PBE gives a (010) slab of C₆Ta₄TiW (space group C2/m, monoclinic) (4.7-Å-thick slab) a surface energy of 3.46 J m-2. LDA gives LiNaO₆Ta₂ (space group R3, rhombohedral) an electron band mass of 2.40 m_0.